Within r2SCAN, Rb3Pd2F7 in I4/mmm is found to have an electron band mass of 4.10 m_e.
cubic Na4BaCu3F12 in Im-3 was studied in r2SCAN, where its Cu atomic magnetic moment μ(Cu) equals 0.76 μ_B and its F atomic magnetic moment μ(F) equals 0.06 μ_B.
Within r2SCAN, the Mössbauer signal from 119Sn nuclei in cubic TiCoCuSn in F-43m is found to have a Sn Mössbauer shift δ (w.r.t. CaSnO3 or SnO2) of 1.18 mm/s, a QS(Sn) of -0.05 mm/s, a tin electric field gradient (Vzz) of 0.57 ×10²¹ V/m² and an EFG asymmetry parameter η at the Sn site of 0.00.
RbCd3Cl7 in C2/m was studied in r2SCAN+rVV10 shifted to the HSE06 gap, where its static refractive index n(0) equals 1.85, its high-frequency dielectric constant ε∞ equals 3.42, its RI at 589 nm equals 1.89, its long-wavelength Δn equals 0.069, its Δn at 589 nm equals 0.078 and its reciprocal dispersive power equals 32.
Ag2PbRuCl8 in P-1 was studied in r2SCAN+rVV10, where its magnitude of the Ru spin magnetic moment with spin-orbit coupling equals 1.10 μ_B.
hexagonal BaSnSb in P-6m2 was studied in r2SCAN+rVV10, where its plasma energy ħω_p equals 4.00 eV, its RMS Fermi velocity equals 7.08 ×10⁵ m/s, its λ × ρ0 equals 23.0 ×10⁻¹⁶ Ω m², its smallest principal plasma frequency equals 3.98 eV, its largest principal plasma frequency equals 4.05 eV and its resistivity–mean free path product along the best axis equals 22.3 ×10⁻¹⁶ Ω m².
Rh5Ir in Cmmm was studied in r2SCAN, where its ε′(633 nm) equals -38 and its imaginary part of the dielectric function at 633 nm equals 36.
triclinic AlSO2Cl3 in P-1 was studied in r2SCAN+rVV10, where its distance to the convex hull equals 48 meV atom⁻¹, its cohesive energy (E_coh) equals 3.92 eV/atom and its calculated density equals 2.15 g/cm³.
Within r2SCAN+rVV10 shifted to the HSE06 gap, C2H2Cs2N10 in P212121 is found to have a na(589 nm) of 1.70, an index of refraction along b at a wavelength of 589 nm of 1.79 and a refractive index n in the crystallographic c direction at λ = 589 nm of 1.70.
Within r2SCAN, Nb2Pd4Au3 in C2/m is found to have a nearest-neighbour bond length d(Nb–Pd) of 2.78 angstrom, a nearest-neighbour bond length d(Pd–Au) of 2.78 angstrom, a nearest-neighbour bond length d(Nb–Au) of 2.80 angstrom and a first-neighbor distance r(Pd–Pd) of 2.80 angstrom.
tetragonal NdRh2B2C in I4/mmm was studied in r2SCAN, where its Nd 5d PDOS per atom integrated over occupied states equals 1.8, its EF-referenced center of mass of the occupied Nd 5d partial DOS equals -3.02 eV, its Rh 4d PDOS per atom integrated over occupied states equals 8.2, its EF-referenced center of mass of the occupied Rh 4d partial DOS equals -2.54 eV, its B 2p PDOS per atom integrated over occupied states equals 2.4 and its EF-referenced center of mass of the occupied B 2p partial DOS equals -4.35 eV.
Within HSE06, tetragonal RaBe2N2 in I4/mcm is found to have a calculated direct band gap of 1.81 eV, a calculated electronic band gap Eg with SOC included of 1.59 eV and a calculated lowest direct bandgap including spin-orbit interaction of 1.59 eV.